- CoAu5Al2Bi2 in P3m1: r2SCAN V/N 21.0 Å^3/atom